At the PBE0-D3(BJ)/SMD//B3LYP-D4 level, the aqueous cleavage of the Si-O bond of Si(CH3)(OCH3)(CH2OC(O)(C(CH3)(=CH2)))-OCH3 by OH⁻ (3 further explicit waters, etchant at 1 mol/L, associative path) (remark: this method missed its lab check; the change with temperature is unreliable) shows a log10 of the per-bond transition state theory rate in s⁻¹ at 80 °C in 1 M etchant of 2.0.
At the LAK on r²SCAN geometries level, an O atom (bonded to 3 In and 1 Zn; 3.29 Å from the defect) at interstitial H (charge -1; as a hydroxyl; nearest metals Zn at 2.4 Å, Zn at 2.6 Å, Zn at 2.7 Å, Zn at 2.7 Å and Zn at 2.9 Å) in indium zinc oxide (amorphous, 1 In per 1 Zn) (remark: such values missed their lab check; a learned potential made the glass; it may ionize in a larger cell; metals trap two of the electrons, and in HSE06 such forms are almost never as stable as charge +1; includes a lasting rearrangement of the glass) shows a ¹⁷O quadrupolar coupling constant C_Q of 1.97 MHz.
According to HSE06 on r²SCAN+rVV10 geometries, antipolar orthorhombic (Pbca) ZrO2 with Al on 6.25% of the cation sites and compensating vacancies on 1.56% of the O sites (clamped to the polar phase's (001) plane at -2% biaxial strain, in its own lowest orientation, one quasi-random Zr30Al2O63 cell) (remark: not checked against measurements) has a calculated energy band gap (counting any defect levels) of 5.2 eV.
At the RPBE + a Boltzmann size-effect model level, D022 Al3Ti (Strukturbericht D0_22, monocrystalline, zero surface specularity, mean over crystallographic orientations) (remark: not checked against measurements; its bulk resistivity comes from a calculation that missed its lab check) shows an electrical resistivity at T = 295 K for a square cross-section interconnect line with 5 nm width of 39.0 μΩ-cm, an electrical resistivity at T = 295 K for a square cross-section interconnect line with 10 nm width of 24.8 μΩ-cm, an electrical resistivity at T = 295 K for a square cross-section interconnect line with 20 nm width of 17.6 μΩ-cm and an electrical resistivity at T = 295 K for a square cross-section interconnect line with 50 nm width of 13.3 μΩ-cm.